DFT results

With RPBE//rev-vdW-DF2, we obtain for Ti(CH3CH(CH3)O)4 adsorbed on Si-terminated C54-TiSi2(111) precovered with 4.4 I per nm² (in-plane cell area 1.82 nm²) (remark: the same calculation in rev-vdW-DF2 missed its lab check on clean surfaces; it binds differently on the clean surface) an E_ads − E_ads(clean surface), positive if weaker of 0.06 eV. Calculations on an O atom (bonded to 3 In; to 4 In without the defect; 2.80 Å from the defect) at an O vacancy (charge +2; the missing O was bonded to 2 In and 1 Ga; nearest metals In at 2.0 Å, In at 2.3 Å, Ga at 2.5 Å, In at 3.1 Å and In at 3.4 Å) in amorphous In-Ga-Zn-O (In:Ga:Zn = 2:1:1) with r²SCAN (remark: such values missed their lab check; a learned potential made the glass; includes a lasting rearrangement of the glass) yield an electric quadrupole coupling constant C_Q of the O-17 nucleus of 3.94 MHz and a quadrupolar asymmetry parameter η_Q of 0.58. Calculations on aluminum-site nickel (NiAl) in alpha-Al2O3 in R-3c, No. 167 (charge -1, spin 1, about C3 symmetry, nucleus: Al with 6 O at 1.83 to 2.01 Å, 2.76 Å from the atom with the most spin, mean of 3 alike) with DD-PBE0 on HSE06 geometries (remark: the isotropic part lacks core polarization) yield a ²⁷Al isotropic hyperfine coupling constant of -1.38 MHz and a ²⁷Al anisotropic hyperfine constant b (A∥ = a + 2b) of 0.88 MHz. Calculations on Mg on Ba's site in rhombohedral BaTiO3 in R3m with HSE (remark: a further charge may be stable) yield a minimum stable charge q_min of 0.00 e. Calculations on SiHI2* → SiI2* + H* on O-precovered, Si-terminated Mo3Si(110) (5.9 O/nm²) (in-plane cell area 1.35 nm²) with RPBE//rev-vdW-DF2 yield a change in transition-state energy from the clean surface, with both energies relative to the gas of 0.72 eV. Calculations on the reaction C=C + HCl → C(Cl)-CH of one molecule with one C=C bond in hydrogenated amorphous carbon (a-C:H, 36 at.% H, C96H54 cell) (at one 1.34 Å bond picked for a low transition state, with the attacked C bonded to 3 C, and the double bond's other C to 1 H and 2 C at angles of 110° and 126° to the bond) with r2SCAN on r2SCAN+rVV10 geometries (remark: the same calculation in r2SCAN+rVV10 missed its lab check on reaction energies; the glass is a bond-switching model) yield an overall reaction energy from the free gas molecule and guest-free glass to the product (negative if downhill) of -0.26 eV. Calculations on SiH3SiH2 adsorbed on Si-terminated IrSi(011) (axes b < a < c) precovered with 4.4 PF3 per nm² (in-plane cell area 1.57 nm²) with rev-vdW-DF2 (remark: the surface itself rearranges; a bond is so stretched that an adsorbate may be little more than its pieces) yield a sum of net atomic Bader charges over the adsorbate of 0.88 e, a work function change upon adsorption, ΔΦ of -0.23 eV and a maximum harmonic vibrational wavenumber of the adsorbate of 2309 cm⁻¹. Calculations on the reaction Ru(EtCp)(dmpd)* → Ru(cyclo[C(CH2CH3)CCHCHCH])(dmpd)* + H* on Ru(10-15) precovered with 1.2 (EtCp) per nm² (1.69 nm² cell, dmpd: 2,4-dimethylpentadienyl) with rev-vdW-DF2 (remark: this method missed its lab check on clean surfaces' barriers) yield an activation barrier relative to the adsorbed reactant of 1.08 eV and an apparent activation energy relative to the gas-phase reactant of -2.69 eV. Calculations on the complex of Pt(CH3)Cl(CO)2 with Ga(CH3)2Cl formed when PtCl2(CO)2 and Ga(CH3)3 exchange ligands in the gas phase (in the singlet electronic state) with ωB97M-V//ωB97X-D3(BJ) (remark: not checked against measurements) yield a H_rel (298 K, separated reactants as zero) of -149.5 kJ/mol. Calculations on the band of the Al-F stretch of F bonded to Al and Mo (mixed with the Mo-F stretch of F bonded to Mo; the higher in wavenumber of 2 such; one mode per cell) at the reacting site after the step MoF6 → MoF5* + F* on bare Al(111) (1.1 nm² cell) with r2SCAN+rVV10 (remark: the product may have lower forms) yield a mean bond distance of the stretching bonds of 1.759 Å and a longitudinal interatomic force constant (Cartesian IFC) of the bond of 13.4 eV/Å². Calculations on the reaction W-O + H2O → W-OH + H-O of one molecule with one W-O bond in amorphous-phase WO3 (at one 1.69 Å bond picked as typical, with the attacked W bonded to 5 O, and the leaving O to 1 W, with the molecule beside it, before it reacts) with r2SCAN+rVV10 (remark: a learned potential made the glass; its cells are open ones, with large voids) yield an interatomic distance from the attacked W center to the leaving-group O of 1.71 Å, a d(W–O) between the attacked atom and the O from the molecule of 2.25 Å, a distance between the attacking molecule's oxygen and the transferring hydrogen of 0.97 Å and a distance between the leaving O and the transferred H of 2.41 Å. With r2SCAN+rVV10, we obtain for an antiparallel bilayer of CdI2 with its top layer displaced by 1/6 of the long cell diagonal from AbC CbA stacking (sites lettered from the bottom, anions in capitals, AbC AcB is at 1/3) (remark: not checked against measurements) a ΔE vs. AbC AcB stacking of 46.80 meV per unit cell, a vertical distance between the nearest atomic planes of adjacent layers of 3.915 Å and a potential step (top vacuum minus bottom vacuum) of 0.8 mV. With r²SCAN, we obtain for zinc-site zirconium (ZrZn) in magnesium zinc selenide MgZn3Se4 in P-43m, No. 215 (alloy with ordered site occupancies) a Bader charge on Zr for defect charge state q = +2 of 2.02 e, a Bader charge on Zr for defect charge state q = +1 of 1.75 e and a Bader charge on Zr for defect charge state q = 0 of 1.40 e. Calculations on the phosphorus-magnesium pair (PIn–MgIn) in indium phosphide InP (charge 0, C1 symmetry, local vibrational mode: the 10th highest of 12 found about its light atoms, in a phonon gap) with r²SCAN (remark: its lab check passed, but had no case like this; further local modes may be missing) yield a harmonic isotopic frequency shift on replacing ²⁴Mg with ²⁶Mg at the defect's Mg site of -1.8 cm⁻¹. With HSE06-D3(BJ)//r2SCAN+rVV10 with a ωB97M-V cluster correction, we obtain for the etch step (*Ge)SiBr3 → *GeBr + SiBr2(g) (SiBr2 leaving) on H-terminated Ge(111) (one H per surface Ge atom) (simulation cell of 1.25 nm²) (remark: r2SCAN+rVV10 missed its lab check on desorption) a reaction energy for infinitely separated products of 1.98 eV and a desorption energy E_des of the volatile product of 0.49 eV. With HSE06 at r2SCAN's lattice, we obtain for the hydrogen-boron pair (H_i–B_Si) in 3C-SiC in F-43m, No. 216 (3C polytype, charge 0, C3v symmetry, local vibrational mode: the 2nd highest of 2, in a phonon gap) (remark: its lab check passed, but had no case like this) a ν_harm of 666 cm⁻¹. Calculations on CH2CNCH adsorbed on Co/Si-terminated CoSi2(110) with rev-vdW-DF2 (remark: this method missed its lab check) yield a ΔE_form with CH4, NH3 and H2 gases as the energy reference of 3.75 eV. Calculations on a surface O atom (bonded to Si, and to Hf of the adsorbate; 0.3 Å below the adsorbate-free surface's top heavy atom) beside the adsorbed product of the step O-Hf(NEt2)3* + H2S → O-Hf(NEt2)2(SH)* + HNEt2 (earlier: Hf(NEt2)4 binds at O-H and loses NEt2 as HNEt2) on hydroxylated α-cristobalite SiO2(101) (single silanols, 4.9 OH/nm²) (surface coverage 0.61 nm⁻²) with r2SCAN on r2SCAN+rVV10 geometries (remark: the product may have lower forms) yield an O Bader charge (ground state) of -1.48 e and a q_Bader(O) with the core hole (hole charge included) of -0.84 e. Calculations on Zn interstitial in a-Zr2Al2O7 (total charge +1, E_F halfway between the band edges, sample mean over cells with the metal at each cell's lowest-energy site) with r²SCAN (remark: not checked against measurements; a learned potential made the glass; charge or spin leaves the guest in some cells) yield a solution energy referenced to bulk Zn of 1.12 eV and a solution energy relative to an isolated Zn atom of -0.35 eV. Calculations on Se on O's site in β-Ga2O3 in C2/m (charge +1, spin 1/2, on the O site with 3 Ga at a mean 1.91 Å, about C1 symmetry, nucleus: Se with 3 Ga at 2.32 to 2.51 Å and 1 O at 2.56 Å, part of the defect and with the most spin) with HSE (remark: this charge is never the stable one; the isotropic part lacks core polarization; in a test radical the isotropic part was over 25% off the all-electron value) yield a ⁷⁷Se isotropic hyperfine constant a_iso of 290 MHz and a uniaxial hyperfine parameter (A∥ − A_iso)/2 of selenium-77 of 316 MHz. With HSE06 on r2SCAN geometries, we obtain for an In atom (bonded to 6 O; 3.47 Å from the defect) at an O vacancy holding two H (charge 0; as two H on metals; the missing O was bonded to 3 In; nearest metals In at 2.0 Å, In at 2.3 Å, In at 2.5 Å, Zn at 2.9 Å and In at 3.4 Å) in a-In-Zn-O (cation ratio In:Zn = 5:1) (remark: such values missed their lab check, which had only other elements; a learned potential made the glass) a C_Q (e²qQ/h) of ¹¹⁵In of 194 MHz. With r²SCAN, we obtain for SiGe (F-43m) with Zn replacing 3.12% of the Si atoms (7.3×10²⁰ cm⁻³) (periodically doped ordered alloy, neutral impurities, r2SCAN cell parameters from before doping, excluding SOC) (remark: not checked against measurements) an rms hole–impurity matrix element times supercell volume at momentum transfer 0.57 Å⁻¹, 0.34 eV from the band edge of 150 eV Å³. With PBEsol on r2SCAN geometries, we obtain for Ag migration by the vacancy mechanism in PtAl2 in Fm-3m (on Al's site, paired with a vacancy of Al) (remark: not checked against measurements; activation energies built on it missed their lab check) a migration barrier in all three dimensions of 0.90 eV and an E_saddle,max (solute hops) − E_min (solute–vacancy pair) of 0.59 eV. Calculations on the reaction CNH2* → NH2* + C* on Al/Cu-terminated η2-CuAl(001) (axes b < c < a) with optB88-vdW//rev-vdW-DF2 (remark: not checked against measurements) yield a reaction energy relative to isolated adsorbed species, without coadsorbate interactions of -0.98 eV. Calculations on the reaction GeH4(g) + NH2* → NH(GeH3)* + H2(g) (exchange with a surface group; the two bonds swap partners) at a surface In atom on InN(0001) with co-adsorbed H on surrounding sites (H on 3 of every 4 surface atoms, including a neighbouring In, 1.30 nm² slab cell) with transition-state theory on ωB97M-V//r2SCAN+rVV10 (remark: not checked against measurements; a lower path may exist; the saddle may be that of another motion; the surface rearranged as it relaxed) yield a common logarithm of the barrier-crossing frequency per free site, in s⁻¹, from the gas at 1 Torr and 400 °C of 0.0, a common logarithm of the barrier-crossing frequency per free site, in s⁻¹, from the gas at 1 Torr and 550 °C of 0.8, a common logarithm of the barrier-crossing frequency per free site, in s⁻¹, from the gas at 1 Torr and 700 °C of 1.4, a log10 of the rate coefficient in s⁻¹ for the barrier crossing out of an intermediate at 400 °C of 2.6, a log10 of the rate coefficient in s⁻¹ for the barrier crossing out of an intermediate at 550 °C of 4.6 and a log10 of the rate coefficient in s⁻¹ for the barrier crossing out of an intermediate at 700 °C of 6.0. With HSE06 on r2SCAN geometries, we obtain for AlP (F-43m) with Cd replacing 3.12% of the Al atoms (7.6×10²⁰ cm⁻³) (periodically doped with neutral impurities, r2SCAN cell parameters from before doping, excluding SOC) (remark: this method missed its lab check) a calculated dopant-induced band-gap change ΔE_g between host-derived band edges of -0.127 eV. With PBE0-D3(BJ)/SMD//B3LYP-D4, we obtain for the Si–O bond-breaking step in the wet etching of SiO2 (modeled by the Si(OSiH3)2(OH)-OH cluster) by aqueous HF with H3PO4 (microsolvated by 3 additional H2O, c(preassociated etchant) = 1 mol/L, associative path) (remark: this method missed its lab check) an overall free-energy barrier ΔG‡ (25 °C, largest climb from the reactants or any earlier minimum) of 60.0 kJ/mol and a log10 of the per-bond transition state theory rate in s⁻¹ at 25 °C with 1 M preformed etchant complex of 2.3. Calculations on an oxygen vacancy (VO) in rutile TiO2 in P4_2/mnm, No. 136 (charge 0, spin 1, about C1 symmetry, nucleus: O with 3 Ti at 1.88 to 1.98 Å, 8.35 Å from the atom with the most spin) with HSE (remark: the sign means little, as η is near 1) yield a quadrupolar coupling constant χ of oxygen-17 of 1.22 MHz and an electric field gradient asymmetry parameter of 0.97. Calculations on an O atom (bonded to 1 Al at 1.77 Å and 2 In at 2.07 to 2.15 Å; 2.5 Å from the defect's centre; 2.0 Å into the amorphous In3GaZn2O8 from the interface) at an O vacancy with added S (charge +4; 1.3 Å into the amorphous In3GaZn2O8 from the interface) in a stack of amorphous Al2O3 on amorphous In3GaZn2O8 with PBEsol ΔSCF on HSE06 geometries (remark: atoms' shifts narrowly missed their lab check; one small model of the interface; includes a wider rearrangement of the stack; atoms move off their sites; the passivant doesn't stay bonded at the defect) yield an O 1s chemical shift from the average binding energy in the bulk-like region of the amorphous In3GaZn2O8 in the absence of the defect of 1.06 eV, an O 1s initial-state shift with respect to the average binding energy in the interior of the amorphous In3GaZn2O8 without the defect of 0.85 eV and a screening contribution to the O 1s binding-energy shift with respect to the average inside the a-In3GaZn2O8 without the defect of 0.21 eV. Calculations on a Zn atom (bonded to 3 O; to 4 O without the defect; 1.72 Å from the defect) at an O vacancy with one H 2.9 Å away (charge -1; as H on metal; the missing O was bonded to 1 Ga and 3 Zn; the metals nearest to the vacant site are Zn at 1.7 Å, Ga at 1.7 Å, Zn at 1.7 Å, Zn at 2.6 Å and Zn at 2.9 Å) in amorphous In-Ga-Zn-O (In:Ga:Zn = 1:3:6) with LAK on r2SCAN geometries (remark: such values missed their lab check; a learned potential made the glass; metals trap two of the electrons, and in HSE06 such forms are almost never as stable as charge +1) yield a ⁶⁷Zn NMR quadrupolar coupling parameter C_Q of 14.5 MHz. Calculations on La on Zr's site next to Ti on Zr's site in monoclinic ZrO2 in P21/c (charge 0, spin 1/2, about C1 symmetry, nucleus: Zr with 7 O at 2.02 to 2.36 Å, 2.18 Å from the atom with the most spin) with DD-PBE0 on HSE06 geometries (remark: a lower, rearranged state exists) yield a C_Q(⁹¹Zr) of -41.2 MHz and a net spin within the atom's Voronoi cell of -0.015 electrons. Calculations on hydrogen diffusion along the Σ11 (113)[1-10] symmetric tilt grain boundary in face-centered cubic silver with GGA-PBEsol (remark: the same calculation in r2SCAN missed its lab check) yield a solute segregation energy from the preferred site in bulk silver (negative for binding) of -0.09 eV.